DFT results

With PBEsol+D3, we obtain for Cd1 Hg1 S1 Te1 (space group R3m) (pressurized to 1 GPa) (remark: without LO-TO splitting) a highest-frequency Γ mode without LO–TO splitting of 295 cm^-1.
Calculations on Ga1 In1 S2 (space group R3m) (using the InGaSe2 cell parameters) with SevenNet-l3i5+D3(BJ) (machine-learned potential) (remark: without LO-TO splitting) yield a highest-frequency Γ mode without LO–TO splitting of 288 cm^-1.